* ZnCeAsN (#129), (102) slab: r²SCAN (remark: on (102), C next to Zn, H to As) E_ads(dissociated CH4, adjacent fragments, r2SCAN) 1.32 eV
* Sn3Zr2Sc3 (#193), (0001) slab: r²SCAN (remark: on (0001), C next to Zr, H to Sc and Zr) E_ads(dissociated CH4, adjacent fragments, r2SCAN) -0.67 eV
* Zr3N4 (#62), (100) slab: r²SCAN (remark: on (100), C next to Zr, H to N) E_ads(dissociated CH4, adjacent fragments, r2SCAN) -0.62 eV
* InPdDy (#189), (11-21) slab: r²SCAN (remark: on the PdIn side of (11−21), nearest to In and Pd) E_ads(dissociated CH4, adjacent fragments, r2SCAN) 0.34 eV
* wurtzite-derived TiZnN2, (100) slab: r²SCAN (remark: on (100), C next to Ti, H to N) E_ads(dissociated CH4, adjacent fragments, r2SCAN) -0.82 eV
* InPt2Sc2 (#136), (101) slab: r²SCAN (remark: on (101), nearest to Pt) E_ads(dissociated CH4, adjacent fragments, r2SCAN) 0.23 eV
* ordered OsGe0.25Si0.75 (#166), (11-20) slab: r²SCAN (remark: on (11−20), next to Os) E_ads(dissociated CH4, adjacent fragments, r2SCAN) 0.59 eV
* NdNiGe (Pnma), (101) surface: r²SCAN (remark: on (101), nearest to Nd and Ni) E_ads(dissociated CH4, adjacent fragments, r2SCAN) 0.14 eV
* Cu4PdEr (#216), (111) slab: r²SCAN (remark: on the Pd side of (111), nearest to Cu) E_ads(dissociated CH4, adjacent fragments, r2SCAN) -0.12 eV
* GaOsSc2 (#225), (110) slab: r²SCAN (remark: on (110), next to Os and Sc) E_ads(dissociated CH4, adjacent fragments, r2SCAN) -1.50 eV
* AlNb3Zr2GeSi2 (#76), (110) slab: r²SCAN (remark: on (110), C next to Nb and Zr, H to Al, Nb and Zr) E_ads(dissociated CH4, adjacent fragments, r2SCAN) -1.16 eV
* Y2RuRh (Fm-3m), (110) surface: r²SCAN (remark: on (110), next to Ru and Y) E_ads(dissociated CH4, adjacent fragments, r2SCAN) -1.47 eV
* AgCu4Th (#216), (111) slab: r²SCAN (remark: on the Ag side of (111), nearest to Cu and Th) E_ads(dissociated CH4, adjacent fragments, r2SCAN) 0.56 eV
* CoHoSi (#62), (101) slab: r²SCAN (remark: on (101), nearest to Co and Ho) E_ads(dissociated CH4, adjacent fragments, r2SCAN) -0.21 eV
* B20 RhSi, (100) slab: r²SCAN (remark: on (100), C next to Rh, H to Rh and Si) E_ads(dissociated CH4, adjacent fragments, r2SCAN) 0.76 eV
* NaCl-type HfC, (100) slab: r²SCAN (remark: on (100), nearest to C and Hf) E_ads(dissociated CH4, adjacent fragments, r2SCAN) 0.77 eV